## HfLi2K2Se4 in C2/m, no. 12
r2SCAN+rVV10+SOC results
remark: doubtful: it includes the strain energy of another functional's geometry
E_form: -1.52 eV atom⁻¹